DFT results

In-Ga-Zn oxide (amorphous, 3:1:2 metal atomic ratio), O atom (bonded to 3 In and 1 Ga; 3.26 Å from the defect) at an O vacancy holding one H (charge +1; as H on metal; the missing O was bonded to 2 In, 1 Ga and 1 Zn; nearest metals In at 2.0 Å, In at 2.2 Å, Ga at 2.3 Å, Zn at 2.9 Å and Ga at 3.3 Å) by r2SCAN (remark: such values missed their lab check; a learned potential made the glass; the sign means little, as η is near 1) -> C_Q(¹⁷O) 3.48 MHz, asymmetry parameter of the nuclear quadrupole interaction 0.98
a (100) superlattice of rutile TiO2 and SnO2, 3 and 3 cation planes in turn, stress-free, space group P2, the ideal rutile cell's axes by r2SCAN+rVV10 (remark: this method missed its lab check; the cell is polar, so this may be a frozen ferroelectric's response; undoped rutile TiO2 comes out much too soft) -> ω<sub>soft</sub> (E ∥ a) 249 cm^-1, frequency of the soft mode polarized along b 212 cm^-1, soft-mode frequency along the c axis 91 cm^-1, a-axis soft-mode contribution normalized to the a-axis ionic dielectric constant 0.60, relative weight of the soft mode in the phonon part of the permittivity (E ∥ b) 0.84, soft-mode share of the c-axis lattice permittivity 0.16
(21-33) twin-matrix interface in HCP hafnium by LAK + Landauer transport (remark: the same calculation in r2SCAN missed its lab check) -> area-normalized resistance 2.29 fΩ m², average reflection probability R 54.1 %, Landauer G/A 0.2368 ×10¹⁵ S/m²
CuI(110), 1.52 nm² cell by r2SCAN+rVV10 -> HOMO level of the slab relative to vacuum -5.01 eV, CBM of the slab vs. vacuum -2.44 eV
Pb-substituted SiGe (F-43m, 3.12% Pb occupancy on the Si site, 7.3×10²⁰ cm⁻³), ordered alloy, neutral dopants in a periodic supercell, undoped r2SCAN lattice parameters, without SOC by LAK on r2SCAN geometries (remark: not checked against measurements) -> VBM energy of the doped crystal relative to the pristine VBM, after alignment at the host cores 0.075 eV, retained spectral weight at the valence band maximum (VBM) 94 %, Pb share of the VB edge 4.5 %, CBM shift upon doping, with host-core alignment -0.009 eV, remaining spectral weight at the bottom of the conduction band 91 %, Pb character at the bottom of the conduction band 2.0 %
amorphous In-Zn oxide (In:Zn = 2:1), In atom (bonded to 6 O; 3.28 Å from the defect) at interstitial H (charge +1; as a hydroxyl; nearest metals In at 2.4 Å, In at 2.7 Å, In at 2.8 Å, In at 2.9 Å and In at 3.3 Å) by HSE06 on r2SCAN geometries (remark: such values missed their lab check, which had only other elements; a learned potential made the glass; the sign means little, as η is near 1) -> ¹¹⁵In NMR quadrupolar coupling parameter C_Q -180 MHz
CH<sub>3</sub>N(CH<sub>2</sub>)CHCHNCH<sub>3</sub>* dissociation to CH<sub>3</sub>N(CH)CHCHNCH<sub>3</sub>* + H* on the CoSi(100) surface exposing both Co and Si by optB88-vdW//rev-vdW-DF2 (remark: the same calculation in rev-vdW-DF2 missed its lab check) -> activation energy from the adsorbed reactant 0.63 eV
S_Si at the NiSi<sub>2</sub>(111)/3C-SiC(111) coincidence interface with Si termination on both sides, solute in place of Si, 2.4 Å away from the interface plane, areal density one solute per 1.13 nm², 9:13 cell matching, rotation angle 13.9°, SiC in-plane strains of 2.9% and 2.9% by r2SCAN (remark: not checked against measurements; an idealized interface, with no sites tried inside the SiC) -> segregation energy relative to a substitutional site in bulk NiSi<sub>2</sub> (negative = favorable segregation) -0.14 eV
tantalum hemicarbide [P-3m1], interstitial Mo diffusion by r2SCAN -> Q<sub>B</sub>(Mo, TS) from Bader charge analysis -0.52 e, transition-state molybdenum magnetic moment 0.0 μB, transition-state relaxation volume 24.3 Å3, minimum Mo-C distance at the transition state 2.08 Å, minimum Mo-Ta distance at the transition state 2.22 Å
a-InGaZnO<sub>4</sub> (low density, 5.24 g/cc), In atom (bonded to 5 O and 1 H; to 5 O without the defect; 2.12 Å from the defect) at interstitial H (charge -1; as H on metal; nearest metals In at 1.9 Å, In at 2.1 Å, Ga at 3.1 Å, Zn at 3.3 Å and Zn at 3.5 Å) by HSE06 on r2SCAN geometries (remark: such values missed their lab check, which had only other elements; a learned potential made the glass; usually not the lowest form at this charge) -> ¹¹⁵In NMR quadrupolar coupling parameter C_Q -128 MHz
reaction CuClBr(g) + e⁻ → CuBr(g) + Cl⁻(g) by B2GP-PLYP-D3(BJ)//ωB97X-D3(BJ) (remark: not checked against measurements; the double hybrid and the other functionals disagree) -> E<sub>th</sub> (thermochemical, 0 K) -1.72 eV
reaction Si2H6* → 2 SiH3* on Si-terminated tetragonal MoSi2(112) precovered with 16.9 Si per nm², cell cross-section 1.24 nm^2 by harmonic transition-state theory on RPBE//rev-vdW-DF2 (remark: the surface itself rearranges; the layer rearranges into a lower form than its reference; the layer has a lower arrangement that the search missed; counts from the reactant's rearranged layer) -> log10 of the reverse reaction rate per site in s⁻¹ at unit coverages and 300 °C -11.4
amorphous HfO<sub>2</sub> with 6.7 OH/nm², reaction O-H* + Hf(NMe2)4 → O-Hf(NMe2)3* + HNMe2 (Hf(NMe2)4 = tetrakis(dimethylamido)hafnium), 1.19 nm² surface unit cell, gas-phase pressure of 10 Pa by transition-state theory on ωB97M-V//r2SCAN+rVV10 (remark: r2SCAN+rVV10 missed its lab check on sticking probabilities; a lower path may exist; includes a rearrangement of the surface; one patch of a glass that a learned potential made; with estimated vibrations) -> log10 of the net turnover frequency in s⁻¹ at 150 °C, neglecting competing reactions 4.1, log10 of the net turnover frequency in s⁻¹ at 250 °C, neglecting competing reactions 4.1, log10 of the net turnover frequency in s⁻¹ at 350 °C, neglecting competing reactions 4.0, log10 of the net turnover frequency in s⁻¹ at 450 °C, neglecting competing reactions 4.0
In-Ga-Zn oxide (amorphous, 2:1:2 metal atomic ratio), 15 O atoms (those within 4 Å of the defect) at an O vacancy holding one H (charge -1; as H on metal; the missing O was bonded to 3 In and 1 Ga; nearest metals Ga at 1.6 Å, In at 2.2 Å, In at 2.4 Å, In at 2.5 Å and Ga at 3.4 Å) by r2SCAN (remark: not checked against measurements; a learned potential made the glass; the structure isn't a minimum in HSE06; it may ionize in a larger cell; metals trap two of the electrons, and in HSE06 such forms are almost never as stable as charge +1; without the cell's charged background, about 0.2 eV higher per unit of positive charge) -> mean O 1s ΔBE (initial state, same atoms, defective minus defect-free) -0.07 eV
gaseous TaF4(NHtBu), name: (tert-butylamido)tetrafluorotantalum by ωB97M-V without VV10//ωB97X-D3(BJ) (remark: not checked against measurements) -> isotropic static electronic polarizability 14.6 Å3
reaction Zn(Me-amd)(C2H5)* → Zn(C2H5)* + Me-amd* on Cu(111), Me-amd: N,N'-dimethylacetamidinate by harmonic transition-state theory on RPBE//rev-vdW-DF2 (remark: no saddle, as the path falls straight to the products; a reactant or product has no intact minimum) -> log10 of the reverse reaction rate per site in s⁻¹ at unit coverages and 300 °C 8.7